Calculated properties

formula  symmetry  case  theory  remark  energy difference ΔE with respect to the I41md ordered configuration [meV per atom]
iridium aluminum oxide IrAlO4  Cmmm  -  HSE06  doubtful: it includes the strain energy of another functional's geometry  61.92
GeSnC  F222  -  BEEF-vdW  doubtful: it includes the strain energy of another functional's geometry  12.12
zirconium tin oxide ZrSnO4  Pmmm  -  PBEsol  -  -31.02
VGeO4  Pmmn  -  HSEsol  doubtful: it includes the strain energy of another functional's geometry  1.624
MoGeO4  Pmmm  -  SCAN+rVV10  doubtful: it includes the strain energy of another functional's geometry  35.40
WSiO4  Pmmm  Pmm2 order with 50% unlike pairs  LAK  doubtful: it includes the strain energy of another functional's geometry  -1.323
TiIrO4  Pmmm  -  BEEF-vdW  doubtful: it includes the strain energy of another functional's geometry  -18.09
platinum aluminum oxide PtAlO4  P-42_1m  -  RPA@r2SCAN  -  4.763